{"formula": "zinc-blende GaP", "sg": "F-43m", "case": "Ge on P's site, charge 0, spin 1/2, about C1 symmetry, nucleus: P with 4 Ga at 2.36 to 2.39 Å, 3.81 Å from the atom with the most spin", "xc": "PBEsol on HSE06 geometries", "remark": "sensitive to the k-mesh", "Voronoi spin population of the atom [electrons]": 0.042}
{"formula": "4H-SiC", "sg": "P63mc", "case": "Cd on Si's site, 4H polytype, charge -1, spin 1/2, on the hexagonal site of Si, about C1 symmetry, nucleus: Si with 4 C at 1.85 to 1.89 Å, 1.85 Å from the atom with the most spin", "xc": "DD-PBE0 on HSE06 geometries", "Voronoi spin population of the atom [electrons]": 0.010}
{"formula": "rutile SnO2", "sg": "P42/mnm", "case": "Sc on Sn's site, charge 0, spin 1/2, about Cs symmetry, nucleus: Sn with 6 O at 2.04 to 2.07 Å, 4.71 Å from the atom with the most spin", "xc": "DFT-HSE06", "Voronoi spin population of the atom [electrons]": 0.000}
{"formula": "monoclinic hafnium oxide", "case": "substitutional scandium impurity at the hafnium site neighboring interstitial hydrogen (Sc_Hf–H_i), charge +1, spin 1/2, about C1 symmetry, nucleus: Hf with 7 O at 2.05 to 2.21 Å, 2.19 Å from the atom with the most spin", "xc": "r2SCAN on HSE06 geometries", "Voronoi spin population of the atom [electrons]": -0.013}
{"formula": "anatase titanium dioxide", "case": "substitutional cobalt impurity at the titanium site (Co_Ti), charge 0, spin 1/2, about C2v symmetry, nucleus: Co with 6 O at 1.77 to 1.92 Å, part of the defect and with the most spin", "xc": "DFT-HSE06", "remark": "a lower, rearranged state exists", "Voronoi spin population of the atom [electrons]": 0.937, "N_s↑ − N_s↓ in the atom's PAW sphere [electrons]": 0.004, "atomic p spin population ρ_p (PAW sphere) [electrons]": 0.012, "d-orbital spin population in the atom's PAW sphere [electrons]": 0.913}
{"formula": "diamond cubic silicon", "sg": "Fd-3m", "case": "indium substitutional neighboring a sulfur substitutional (In_Si–S_Si), charge 0, spin 1/2, about C3v symmetry, nucleus: Si with 4 Si at 2.35 to 2.37 Å, 3.76 Å from the atom with the most spin, mean of 6 alike", "xc": "r2SCAN on HSE06 geometries", "remark": "probably depends on the cell's size", "Voronoi spin population of the atom [electrons]": 0.014}
{"formula": "α-quartz silica", "sg": "P3_221", "case": "substitutional boron impurity at the silicon site neighboring interstitial lithium (B_Si–Li_i), charge -1, spin 1/2, about C1 symmetry, nucleus: Si with 4 O at 1.60 to 1.63 Å, 3.17 Å from the atom with the most spin", "xc": "r2SCAN on HSE06 geometries", "remark": "this charge is never the stable one", "Voronoi spin population of the atom [electrons]": 0.014}
{"formula": "zinc-blende InP", "sg": "F-43m", "case": "C on P's site next to P on In's site, charge 0, spin 1/2, about Cs symmetry, nucleus: In with 4 P at 2.56 to 2.57 Å, 6.57 Å from the atom with the most spin", "xc": "DFT-HSE06", "Voronoi spin population of the atom [electrons]": 0.009, "N_s↑ − N_s↓ in the atom's PAW sphere [electrons]": 0.003, "atomic p spin population ρ_p (PAW sphere) [electrons]": 0.005, "d-orbital spin population in the atom's PAW sphere [electrons]": 0.001}